We ran MGGAC on Lu$_{2}$MnIr$_{4}$As$_{3}$ (No. 115) (remark: not the ground state) and found that its mean density of states in a window of roughly ±0.2 eV centred on E$_{F}$ is 0.423 states/eV per atom, its spin polarization around the Fermi energy is -27.88 % and its largest atomic spin magnetic moment is 3.519 μB.